DFT results

crystal & system & functional & remark & result \\
\hline
CCHCHCCHC adsorbed on the Ni(111) surface & - & rev-vdW-DF2 & - & net Bader charge of the adsorbate -1.02 e; adsorption-induced work function change at a coverage of one adsorbate per 0.85 nm² -0.82 eV; largest harmonic frequency of the adsorbed species 3049 1/cm \\
lanthanum-doped wurtzite GaN (16.7% of cation sites) & (0001) thin film under -1% biaxial strain, one quasirandom Ga$_{40}$La$_8$N$_{48}$ supercell & r2SCAN+rVV10 & - & effective CN of Ga 4.0; average bond length l$_{av}$ of Ga 1.957 Å; effective CN of La 4.0; average bond length l$_{av}$ of La 2.337 Å; effective CN of N 3.5; average bond length l$_{av}$ of N 1.970 Å \\
amorphous InGaO_x (In/Ga = 1/5) & O atom (bonded to 1 In and 3 Ga; 3.97 Å from the defect) at an O vacancy holding one H (charge -1; as H on metal; the missing O was bonded to 3 Ga; nearest metals Ga at 1.9 Å, Ga at 2.0 Å, Ga at 2.6 Å, Ga at 3.2 Å and Ga at 3.4 Å) & DFT-r2SCAN & such values missed their lab check; a learned potential made the glass; metals trap two of the electrons, and in HSE06 such forms are almost never as stable as charge +1 & NQCC C_Q for ¹⁷O 1.55 MHz; quadrupolar asymmetry parameter η$_Q$ 0.84 \\
amorphous In-Ga-Zn oxide (In:Ga:Zn = 2:1:1) & In atom (bonded to 6 O; 3.15 Å from the defect) at interstitial H (charge -1; as H on metal; nearest metals Zn at 1.7 Å, In at 2.0 Å, Ga at 2.7 Å, In at 3.2 Å and In at 3.3 Å) & HSE06 on r2SCAN geometries & such values missed their lab check, which had only other elements; a learned potential made the glass; usually not the lowest form at this charge & ¹¹⁵In quadrupolar coupling constant C_Q 218 MHz \\